Simulation summary

Crystal; Symmetry; Method; Energy above the ground-state hull [meV atom⁻¹]; Cohesive energy per atom [eV/atom]; Crystallographic density Dx [g/cm^3]
In3NaCl4; Pmn21, No. 31; r²SCAN+rVV10; 107; 2.98; 3.46